{"compound": "La₆UO₁₂", "space_group": "R3̄", "method": "HSE06", "theoretical band gap [eV]": 3.74}
{"compound": "VTaSiC3", "space_group": "P3m1", "method": "PBEsol", "volume [Å³ per atom]": 11.8}